DFT results

crystal & space group & lab value & functional & formation energy [eV/atom] \\
\hline
CdSb & Pbca, no. 61 & formation enthalpy -14.4 kJ/mol (298 K) & MACE-MPA-0 (a learned potential that was trained on PBE), at its own relaxed structure and not DFT's & -0.05 \\
CsH2PO4 & P21/m & formation enthalpy -374 kcal/mol, or -2.027 eV/atom (298 K) & HSE06 hybrid DFT & -1.90 \\